## gas-phase oxidative addition Ru(CH3)Cp(CO) + Cl2 → Ru(CH3)CpCl2(CO)
ωB97X-D3(BJ) results
Hirshfeld charge of the ruthenium atom in the product: 0.43 e

## gas-phase oxidative addition Ru(PhEt) + PH3 → RuH(PhEt)(PH2), PhEt: ethylbenzene
ωB97X-D3(BJ) results
Hirshfeld charge of the ruthenium atom in the product: 0.18 e